Calculated properties

According to PBEsol, CaBi (space group P4/mmm) has an E_f of -0.77 eV atom⁻¹. According to PBEsol, ZrNb5Au2 (space group P-4m2) has an average volume per atom of 17.7 Å^3/atom. At the PBEsol level, the (10-10) surface plane of Ca4Pt3Ag (space group R-3m) (7.1 Å film) shows a surface energy per unit area of 0.96 J/m². According to mBEEF, the (110) surface plane of fluorite-type radium difluoride (9.0 Å film) (remark: doubtful: it includes the strain energy of another functional's geometry) has a surface energy per unit area of 0.44 J/m². At the WC level, the (110) surface plane of MgScHfFe (space group P4mm) (10.8 Å film) shows a work function of 3.20 eV. At the vdW-DF-C09 level, the (110) surface plane of B2 caesium hydride (15.8 Å film) (remark: doubtful: the pseudopotential, basis or grid may have caused an error) shows a calculated bandgap energy of 2.68 eV. When CsH (Fm-3m) is measured, the band gap is 4.4 eV (at zero pressure). At the r2SCAN level, Zr2In (space group Cmcm) shows a mean density of states in a window of roughly ±0.4 eV centred on EF of 0.949 states/eV per atom, a G_VRH of 51.51 GPa, an E_Hill of 132.7 GPa, a ν_VRH of 0.288, a polycrystalline longitudinal sound velocity of 4.847 km/s and a shear sound speed (polycrystalline) of 2.647 km/s. According to PBEsol, Ge_{In} in zinc-blende indium(III) antimonide (1 in 16) (remark: doubtful) has a substitutional energy of 0.71 eV. According to HSE06, the (110) surface of TiWN (space group I41md) (8.9 Å film) has a work function of 3.47 eV. According to r2SCAN, the (110) surface plane of Y4ScCu5 (space group P4/mmm) (4.8 Å film) (remark: doubtful) has a mean density of states in a window of roughly ±0.2 eV centred on EF of 0.899 states/eV per atom. At the vdW-DF-cx level, Rh2AlGaGe (space group Cm) (remark: doubtful: it includes the strain energy of another functional's geometry) shows an alloy formation enthalpy from the P-3m1 parent compounds Rh2Ga2Ge and Rh2Al2Ge of -2.286 meV atom⁻¹. According to HSE06, neutral H_{i} in Na3POS3 (sodium trithiophosphate) (space group Cmc2_1) (32-atom cell, from the pure elements) has an E_form of 1.87 eV. At the r2SCAN level, Cd3Zn3Te2S2Se2 (space group Cm) shows a me* of 0.12 mₑ. At the HSE06 level, a (100) thin film of Ta2WMn (about 9 Å thick ({110} on the underlying cubic axes), with Cu for the outermost Mn) shows a calculated bandgap energy of 0.00 eV. At the LDA level, the (0001) surface plane of Pt6Zn8Al (space group R-3) (10.3 Å film) (remark: doubtful: it includes the strain energy of another functional's geometry) shows a surface energy per unit area of 1.63 J/m². According to HSE06+D3(BJ), F_{S} in 1T-vanadium(IV) sulfide (space group P-3m1) (12.5% F) has a cell spin magnetic moment of 5 μB and a largest single-site spin moment (m_max) of 1.425 μB. According to PBEsol, the (010) surface plane of YHOS (space group P2_1/m) (9.7 Å film) has an ionization potential of 5.04 eV. At the PBEsol level, the (10-10) surface plane of Hf2GaN (space group P6_3/mmc) (5.5 Å film) shows a mean density of states in a window of roughly ±0.2 eV centred on EF of 0.495 states/eV per atom. At the r2SCAN+SOC level, As substituting for Ge (site 3 of 5) in Ge5Si2C (space group Pm) (1 in 20) (remark: doubtful: it includes the strain energy of another functional's geometry) shows a substitutional energy of 0.42 eV. According to rev-vdW-DF2, Ti4Ta3NbTe4 (space group I4mm) has an E_f of -0.44 eV atom⁻¹. At the PBEsol level, N_{Se} in Pt2AgSe4 (space group I4_1/amd) (1 in 16) shows a unit cell dimension a of 7.456 Å, a cell parameter along the c axis of 10.56 Å, a ⟨dNN⟩ (dopant site, 4-fold coordination) of 2.158 Å and a lattice volume change on a per-atom basis of -3.756 %. At the PBEsol level, neutral V_{Te} (site 4 of 5) in La4BiTe7 (space group P-4m2) (24-atom cell) shows a mean density of states in a window of roughly ±0.4 eV centred on EF of 0.314 states/eV per atom. According to BEEF-vdW, neutral Mn_{Sc} in Sc2MnNi2 (space group C2/m) (30-atom cell) has a mean density of states in a window of roughly ±0.4 eV centred on EF of 0.918 states/eV per atom, an electron spin polarization in an energy window around EF of -3.03 %, a cell spin magnetic moment of 4.029 μB and a largest single-site spin moment (m_max) of 3.840 μB. At the r2SCAN level, the (010) surface plane of InAl3P4 (space group Cm) (7.9 Å film) shows a calculated direct band gap of 2.256 eV.